First-principles data

[PBEsol0] LaAsO4 (I4_1/amd, no. 141): computed minimum direct energy gap = 6.779 eV